Simulation summary

Crystal & Space group & Case & Method & Remark & Result \\
\hline
the reaction CH2C* → CHC* + H* on Al-terminated Al3Ta(110) & - & - & harmonic transition-state theory on optB88-vdW//rev-vdW-DF2 & the same calculation in rev-vdW-DF2 missed its lab check on barriers & log10 k$_{fwd}$ (s⁻¹) at 200 °C 1.0; log10 k$_{fwd}$ (s⁻¹) at 300 °C 3.1; log10 k$_{fwd}$ (s⁻¹) at 400 °C 4.7; 300 °C reverse rate constant per site at unit coverages, log10(k/s⁻¹) 8.9 \\
wz-AlN with a cation-site Lu concentration of 4.17% & - & zero pressure, one Al$_{46}$Lu$_2$N$_{48}$ SQS, single-domain state & DFT (PBEsol) & not checked against measurements & piezoelectric tensor component e$_{33}$ 1.65 C m⁻²; piezoelectric tensor component e$_{31}$ -0.65 C m⁻²; piezoelectric tensor component e$_{15}$ -0.35 C m⁻²; effective e$_{31}$ of a clamped film -1.21 C m⁻² \\
the reaction Rh(CH2CHCH2)3* → Rh(CH2CHCH2)2* + CH2CHCH2* on Rh(111) & - & - & RPBE//rev-vdW-DF2 & it probably has a faster way to split; the saddle is mainly another motion than the bond's breaking; the reactant is unbound in this method, so this means little & reaction barrier measured from the adsorbed reactant 0.64 eV \\
the reaction hfac* + CH3CH2OH* → Hhfac* + CH3CH2O* on Ir(111) & - & Hhfac: hexafluoroacetylacetone (enol), hfac: hexafluoroacetylacetonate & harmonic transition-state theory on rev-vdW-DF2 & this method missed its lab check on barriers; a lower minimum lies just before the saddle & log10 of the forward rate coefficient in s⁻¹ per surface site at 200 °C, for unit coverages of the reactants 11.5; log10 of the forward rate coefficient in s⁻¹ per surface site at 300 °C, for unit coverages of the reactants 11.7; log10 of the forward rate coefficient in s⁻¹ per surface site at 400 °C, for unit coverages of the reactants 11.8 \\
Si–N hydrolysis of SiH(NH$_2$)$_2$-NHSiH$_3$ (H-rich nitride/polysilazane cluster model) in pure water & - & in neat water with 3 additional explicit waters, associative route & PBE0-D3(BJ)/SMD//B3LYP-D4 & this method missed its lab check; in ωB97M-V/SMD it lies below a neighboring minimum, so is no barrier from that side & ΔG(separated reactants → H-transfer TS3) at 25 °C 13.3 kJ/mol \\
the Σ59 (553)[1-10] symmetric tilt grain boundary in fcc Ag & - & - & r2SCAN + Landauer transport & this method missed its lab check & AR 0.208 fΩ m²; ⟨R⟩, average electron reflection probability 15.4 %; Landauer conductance divided by cross-sectional area 0.7401 ×10¹⁵ S/m² \\
the gas-phase dissociative electron attachment e⁻ + InBr3(C2H4) → InBr2(C2H4) + Br⁻ & - & - & r2SCAN-D4//ωB97X-D3(BJ) & not checked against measurements & thermochemical reaction threshold ΔE(0 K) -0.05 eV \\
amorphous SiO$_2$ after drying, with exposed, strained Si and a free OH coverage of 1.4 per nm² & - & reaction PH2(tBu) → PH(tBu)* + H* (opening one of the surface's Si-O bonds; PH2(tBu) = (tert-butyl)phosphine), cell footprint 1.45 nm² & optB88-vdW//r2SCAN+rVV10 & r2SCAN+rVV10 missed its lab check on barriers; one patch of a glass that a learned potential made; the slab has a lower form & activation energy from the adsorbed state 1.38 eV; saddle-point energy relative to the isolated reactants 0.02 eV \\
ZnInGaO4 & R3m & interstitial W & DFT (r2SCAN) & the guest may have taken a host atom's site; this charge state isn't settled & Bader charge of the W atom in charge state +6 3.05 e; Bader charge of the W atom in charge state +5 2.74 e; Bader charge of the W atom in charge state +4 2.64 e \\
gas-phase dissociative ionization e⁻ + AlMe(NMe3) → Al(NMe3)⁺ + CH3 + 2 e⁻ & - & - & CCSD(T)//ωB97X-D3(BJ) & not checked against measurements & thermochemical reaction threshold ΔE(0 K) 7.60 eV \\
*PH$_2$ → *PH + *H on the Al/Ni-terminated NiAl(110) facet & - & - & RPBE//rev-vdW-DF2 & not checked against measurements & reaction energy with each species adsorbed separately -0.42 eV \\
gas-phase dissociative electron attachment e⁻ + WO2(OH)(OtBu) → WO(OH)(OtBu)⁻ + O & - & - & PBE0-D3(BJ)//ωB97X-D3(BJ) & not checked against measurements & thermochemical reaction threshold ΔE(0 K) 6.32 eV \\
atomic Cl on H/Si(111) with a single H bonded to each top Si atom & - & coverage of 0.87 nm⁻² & RPBE-D3//r2SCAN+rVV10 & not checked against measurements; a bond of the surface opens & adsorption energy (negative if bound) -1.51 eV; adsorption energy relative to ½ Cl$_2$ -0.22 eV \\
Al$_2$O$_3$ (alumina) & - & knocked-on aluminum atom, corundum-type, 190-atom simulation cell at 0 K, primary knock-on atom bonded to 6 O, launched ~3° off [0001] and 46° off the vector to a bonded neighbour, aimed to miss the Al atom 2.6 Å ahead by 0.1 Å & r2SCAN molecular dynamics & - & max. KE of any other atom (E$_{PKA}$ = 27.1 eV) 14.2 eV; max. KE of any other atom (E$_{PKA}$ = 29.7 eV) 16.5 eV; max. KE of any other atom (E$_{PKA}$ = 35.7 eV) 22.0 eV; max. KE of any other atom (E$_{PKA}$ = 42.8 eV) 28.7 eV; max. KE of any other atom (E$_{PKA}$ = 46.9 eV) 32.6 eV; max. KE of any other atom (E$_{PKA}$ = 51.4 eV) 36.8 eV \\
the reactant complex of the gas-phase insertion Pt(MeCp)(CH3)3 + SiH2 → Pt(SiH2CH3)(MeCp)(CH3)2 & - & singlet & ωB97X-D3(BJ) & - & Pt–C distance (bond broken in the reaction) 2.07 angstrom; Mayer bond order of the Pt–C bond broken in the reaction 0.95; Pt–Si separation for the bond created by the reaction 2.93 angstrom; Mayer bond index of the Pt-Si bond that the reaction creates 0.27; Si–C separation for the bond created by the reaction 2.97 angstrom; Mayer bond index of the Si-C bond that the reaction creates 0.06 \\
Ga-Zn-O in the amorphous phase (Ga:Zn at. ratio 1:1) & - & Zn atom (bonded to 4 O; 3.65 Å from the defect) at interstitial H (charge -1; as H on metal; nearest metals Ga at 1.6 Å, Zn at 2.4 Å, Ga at 3.0 Å, Ga at 3.2 Å and Zn at 3.3 Å) & DFT (r2SCAN) & not checked against measurements; a learned potential made the glass; usually not the lowest form at this charge; without the cell's charged background, about 0.2 eV higher per unit of positive charge; with the core hole its sign may differ & Zn 1s XPS binding energy shift (initial-state approximation) referenced to the mean of all Zn sites in the defect-free film 0.00 eV; defect-induced initial-state shift in the Zn 1s binding energy of the same atom 0.06 eV \\
the gas-phase reaction Lu(OEt)3 → Lu(OEt)2 + OEt & - & - & a collision-limit estimate on ωB97M(2)//PBE0-D3(BJ) & not checked against measurements & common logarithm of an upper bound on the high-pressure-limit rate constant in s⁻¹ at 200 °C -29.7; common logarithm of an upper bound on the high-pressure-limit rate constant in s⁻¹ at 300 °C -21.3; common logarithm of an upper bound on the high-pressure-limit rate constant in s⁻¹ at 400 °C -15.4 \\
gas-phase ion-pair dissociation e⁻ + SbF$_2$Br → SbFBr⁺ + F⁻ + e⁻ & - & - & PBE0-D3(BJ)//ωB97X-D3(BJ) & not checked against measurements & thermochemical reaction threshold ΔE(0 K) 9.74 eV \\
a rearranged form of bare β-Si3N4(0001), after replacing 4.0 N per nm² by 3 Cl each & - & 1.50 nm² cell & RPBE//r2SCAN+rVV10 & a rebuilt layer, which a real surface needn't reach & ΔE$_{vac}$ vs. the unmodified surface (referenced to the potential deep in the slab) 0.80 eV \\
Pca2₁ ZrO$_2$ with 6.25% Pr on cation sites, compensated by vacancies on 1.56% of O sites & - & zero external stress, random alloy modelled by one Zr$_{30}$Pr$_2$O$_{63}$ SQS & DFT-LDA & not checked against measurements & average ion-clamped dielectric constant ε$_∞$ 5.44 \\
CdTe (cadmium telluride) & F$\bar{4}$3m, no. 216 & glide on (111) with slip vector 1/2[1$\bar{1}$0], shuffle set, n = 10×10²⁰ cm⁻³ & DFT (r2SCAN) & not checked against measurements & unstable SFE with out-of-plane relaxation only 349 mJ/m²; u$_{max}$/u$_{slip}$ on the γ-line, with relaxation only perpendicular to the slip plane 0.5; theoretical shear strength from the maximum slope of the γ-surface slip path, with relaxation only perpendicular to the slip plane 2.53 GPa \\
loss of one H atom from adsorbed C$_2$H$_5$ to the surface, forming CH$_3$CH* and H*, on Si-terminated Mo$_5$Si$_3$(110) & - & - & rev-vdW-DF2 & the barrier may be too low, as DFT didn't follow the whole path & r(C···H) of the scissile bond in the transition structure 1.90 angstrom; imaginary frequency of the transition state (magnitude, rigid slab) 692 cm^-1; net Bader charge of the adsorbate at the transition state -0.68 e; ZPE difference between transition state and initial state -0.18 eV \\
bare Mo(110) & - & reaction MoO2Cl2 → MoO2Cl* + Cl* at a full inhibitor layer of trimethoxy(phenyl)silane (bound by SiPh(OMe)3 → SiC9H13O3* + ½ H2; 1.3 per nm²), 1.54 nm² cell, gas at 10 Pa & transition-state theory on rev-vdW-DF2//r2SCAN+rVV10 & not checked against measurements; an unconfirmed saddle; the product can fall back, so it assumes a further step that takes 1 s; with estimated vibrations & log10 of net reaction events per site per second at 250 °C, disregarding competing reactions 3.6; log10 of net reaction events per site per second at 400 °C, disregarding competing reactions 2.9; log10 of net reaction events per site per second at 550 °C, disregarding competing reactions 2.4 \\
the aqueous half-reaction [CoF4(H2O)2]⁻ + e⁻ ⇌ [CoF4]²⁻ + 2 H2O & - & - & ωB97M-V/SMD//B3LYP-D4 with no outer waters and a literature proton hydration energy & this method missed its lab check; the method's mean absolute error on like measurements is 0.49 V & E⁰ vs. standard hydrogen electrode 1.38 V \\